Within PET-OMAD-S (machine-learned potential), Ga2SbSe4 (I4/m, #87) (fixed Ga2SbS4 cell) (remark: without LO-TO splitting) is found to have a top zone-centre optical mode of 293 1/cm.
Within r2SCAN meta-GGA, SrAg2Zn2 (I4/mmm, #139) (remark: without LO-TO splitting) is found to have a top zone-centre optical mode of 174 1/cm.
Within DFT (PBEsol), MgCd2ZnS4 (Pm, #6) (remark: without LO-TO splitting) is found to have a top zone-centre optical mode of 334 1/cm.
TiNH (F-43m) (+1.5% shear strain between [001] and [110]) was studied in PET-OMat-S (machine-learned potential) (remark: without LO-TO splitting), where its top zone-centre optical mode equals 1130 1/cm.
Within CHGNet 0.3.0 (machine-learned potential), tetragonal Mn3Ge (I4/mmm, #139) (remark: not the ground state; without LO-TO splitting) is found to have a top zone-centre optical mode of 157 1/cm.
Within MACE-MPA-0 (machine-learned potential), WPt3 (Pm-3m, #221) (remark: without LO-TO splitting) is found to have a top zone-centre optical mode of 152 1/cm.
Within rVV10, CuSiO3 (Pmma, #51) (-1% (001) biaxial strain) (remark: not the ground state; without LO-TO splitting) is found to have a top zone-centre optical mode of 1018 1/cm.
La3AlS (Pm-3m) (on the lattice of La3ScS) was studied in HSE06 hybrid DFT (remark: without LO-TO splitting), where its top zone-centre optical mode equals 339 1/cm.